| Formula | Space group | Functional | Average distance from Li to its 14 nearest neighbors [Å] |
|---|---|---|---|
| LiCa2Mg3Au6 | Cmmm | DFT (r2SCAN) | 3.162 |